First-principles data

Q: What does r2SCAN+rVV10 give for a surface Al atom (bonded to 5 O, and to O of the adsorbate; 1.9 Å below the adsorbate-free surface's top heavy atom) beside intact adsorbed EtCOOH on amorphous Al2O3 with 7.2 OH groups/nm² (surface coverage 0.90 nm⁻²) (remark: one small patch, and a learned potential made the glass; the surface is metastable, as it has a lower form)?
A: The shortest bond length Al-O is 1.81 Å, the longest bond length Al-O is 2.19 Å and the bond length Al-O (to the adsorbate) is 1.90 Å.